Simulation summary

We ran RPA@PBEsol//r2SCAN+rVV10 on adsorbed HfCl4 on θ-phase TaN(0001) with every next-layer N site taken by NH (coverage 1.12 per nm², intact) (remark: not checked against measurements; an idealized termination) and found that its E_ads (negative for stable adsorption) is -1.25 eV.
We ran rev-vdW-DF2//r2SCAN+rVV10 on the reaction N-SiH(NMe2)2* + H → N-Si(NMe2)2* + H2 (hydrogen abstraction by a radical; following N-H* + SiH(NMe2)3 → N-SiH(NMe2)2* + HNMe2; the grafted Si is bonded to one NH of the surface) on NH2/NH-terminated β-Si3N4(0001) (6.0 NH2 nm⁻², 6.0 NH nm⁻²) (1.50 nm² cell) (remark: not checked against measurements) and found that its ΔE_rxn from the separated reactants to the separated products is -0.73 eV, its energy change from the separated reactants to the separated products, at the energetically preferred site found is -0.77 eV, its energy of reaction from isolated reactants to adsorbed products, before any product desorbs is -0.78 eV and its desorption energy of the gaseous product is 0.05 eV.
We ran scalar-relativistic r2SCAN on a neutral Li atom interacting with a neutral Ba atom in vacuum (lowest electronic state found, relative to the separate atoms) (remark: not checked against measurements) and found that its interaction energy at a separation of 0.1 Å is 11098.0 eV, its interaction energy at a separation of 0.125 Å is 7682.5 eV, its interaction energy at a separation of 0.15 Å is 5622.6 eV, its interaction energy at a separation of 0.2 Å is 3319.0 eV, its interaction energy at a separation of 0.25 Å is 2093.0 eV and its interaction energy at a separation of 0.3 Å is 1388.4 eV.
When Nb_5 cluster supported on a MoS2 monolayer (lowest form found, unreacted with the surface) is calculated with GGA-PBEsol (remark: the same calculation in r2SCAN+rVV10 missed its lab check; rests on an intact structure that is metastable against reacting with the surface), the energy per atom to break the cluster up completely into isolated adatoms on the surface is 2.24 eV, the E_(N−1) + E_1 − E_N (adsorbed clusters and isolated adatom) is 2.84 eV, the ΔE per atom relative to bulk metal is 2.28 eV and the energy to split into supported clusters of 3 and 2 atoms is 2.85 eV.
We ran harmonic transition-state theory on r2SCAN+rVV10//rev-vdW-DF2 on Mo((CH3)3CN)(N(CH3)2)* → Mo(N(CH3)2)* + (CH3)3CN* on the Mo(110) surface (remark: the same calculation in rev-vdW-DF2 missed its lab check on barriers; no saddle was found on the path) and found that its log10 of the forward rate constant in s⁻¹ at 200 °C is 10.7, its log10 of the forward rate constant in s⁻¹ at 300 °C is 11.3, its log10 of the forward rate constant in s⁻¹ at 400 °C is 11.7 and its log10 of the backward rate constant in site⁻¹ s⁻¹ at 300 °C and unit coverages is 10.6.
When a Ga atom (bonded to 5 O at 1.86 to 2.09 Å) in amorphous In-Ga-Zn-O (In:Ga:Zn = 3:2:1) (defect-free, quenched sample 1) is calculated with r²SCAN (remark: such values missed their lab check; a learned potential made the glass), the ⁷¹Ga NMR quadrupolar coupling parameter C_Q is -11.6 MHz and the EFG asymmetry parameter η is 0.22.
When LuOsB2 (Pnma) (r2SCAN structure, axes b < a < c) is calculated with GGA-PBEsol, the ballistic conductance per unit area across the (001) plane is 0.239 ×10¹⁵ S/m², the ballistic conductance per unit area across the (100) plane is 0.278 ×10¹⁵ S/m², the ballistic conductance per unit area across the (010) plane is 0.242 ×10¹⁵ S/m², the ballistic conductance per unit area across the (110) plane is 0.264 ×10¹⁵ S/m², the ballistic conductance per unit area across the (101) plane is 0.250 ×10¹⁵ S/m² and the ballistic conductance per unit area across the (011) plane is 0.241 ×10¹⁵ S/m².
When the gas-phase dissociative ionization e⁻ + ZnHMe → ZnH⁺ + CH3 + 2 e⁻ is calculated with CCSD(T)//ωB97X-D3(BJ) (remark: not checked against measurements), the thermodynamic energy threshold E_thr at 0 K is 11.04 eV.